Computed values

Na + Xe system (two neutral atoms in free space), lowest electronic state found, relative to the separate atoms by scalar-relativistic CCSD(T) (remark: not checked against measurements) → interaction energy (0.6 Å apart) 677.8 eV, interaction energy (0.7 Å apart) 424.6 eV, interaction energy (0.8 Å apart) 264.7 eV, interaction energy (0.9 Å apart) 166.4 eV, interaction energy (1 Å apart) 108.0 eV, interaction energy (1.1 Å apart) 72.87 eV
Zn + La system (two neutral atoms in free space), lowest electronic state found, relative to the separate atoms by scalar-relativistic CCSD(T) (remark: not checked against measurements) → interaction energy (0.4 Å apart) 4697.9 eV, interaction energy (0.45 Å apart) 3287.7 eV, interaction energy (0.5 Å apart) 2364.0 eV, interaction energy (0.6 Å apart) 1318.1 eV, interaction energy (0.7 Å apart) 776.1 eV, interaction energy (0.8 Å apart) 462.3 eV
Rh + Pb system (two neutral atoms in free space), lowest electronic state found, relative to the separate atoms by scalar-relativistic MP2 (remark: not checked against measurements; lacks spin-orbit coupling, which matters here) → interaction energy (1.1 Å apart) 198.3 eV, interaction energy (1.2 Å apart) 129.0 eV, interaction energy (1.3 Å apart) 83.74 eV, interaction energy (1.4 Å apart) 53.38 eV, interaction energy (1.5 Å apart) 32.86 eV, interaction energy (1.6 Å apart) 18.79 eV
Cd + Hf system (two neutral atoms in free space), lowest electronic state found, relative to the separate atoms by scalar-relativistic LDA (remark: not checked against measurements) → interaction energy (0.9 Å apart) 401.8 eV, interaction energy (1 Å apart) 248.4 eV